Crystal, Space group, Functional, Maximum local spin moment [Bohr magnetons]
Nd2O2Se, P-3m1, r2SCAN meta-GGA, 2.678